| Crystal | Symmetry | Case | Theory | Remark | Near-Fermi-level density of states (DOS, window half-width ≈ 0.2 eV) [states/eV per atom] |
|---|---|---|---|---|---|
| Hf2AlC MAX phase (10-10) surface | - | 8.4 Å thick layer | r²SCAN | - | 0.486 |
| HfPd2Si2 (100) surface | I4/mmm | 5.8 Å thick layer | HSE06 | - | 0.372 |
| HfTaC2 | P4/nmm | - | LDA | - | 0.273 |
| AgIn3 (11-20) surface | P-6m2 | 6.5 Å thick layer | r²SCAN | doubtful | 0.348 |